Simulation summary

ScBa2BiO6 (P4/mmm), P4/mmm site ordering, fraction of unlike pairs = 67% by r2SCAN meta-GGA → relative energy vs. the P4/mmm ordering with 33% heteroatomic pairs -24.54 meV atom⁻¹
Li3OCl (Pm-3m) by GW (G0W0 from PBE) → calculated bandgap 7.20 eV
ordered Ga0.5Al0.5N (P3m1), -1.5% axial strain in the [0001] direction by DFT (PBE) → volume per atom 11.1 Å³ per atom
Sc4InAl3N8 (C2/m) by DFT (PBE) → electron band mass 0.48 m0
HfTiIr2Si4 (Pm), -2% axial strain in the [010] direction by PET-MAD-S 1.6 (machine-learned potential) → strain energy 1.245 meV atom⁻¹, uniaxial stress σ (positive in tension) -1.324 GPa
CsLuTi2O6 (Amm2) by PBEsol+U → electron band mass 2.49 m0
BiSbSe3 (Pnma) by PBEsol+D3(BJ)-ATM (remark: doubtful: it includes the strain energy of another functional's geometry) → E_form -0.30 eV/atom
ordered Hf0.5Zr0.5Se2, ultrathin sheet, uniaxial strain of +3% parallel to the shortest primitive vector by r2SCAN meta-GGA → min. optical phonon freq. at Γ (imag. as negative) 55.31 cm⁻¹
Zr3Se5S, ultrathin sheet by DFT (PBEsol) → electron affinity 5.20 eV
tetradymite-type Sb2SeTe2 by r2SCAN+rVV10 (remark: doubtful: it includes the strain energy of another functional's geometry) → E_form -0.19 eV/atom
La2YAl3O9 (Cmmm), under biaxial strain of -1.6% in the (001) plane by DFT (PBE) → strain energy 6.887 meV atom⁻¹, average in-plane stress (tensile positive) -6.460 GPa
Ti2CSe2 (I4/mmm) by rVV10 → C33 32.19 GPa, C44 13.86 GPa, isotropic Poisson ratio (VRH) 0.246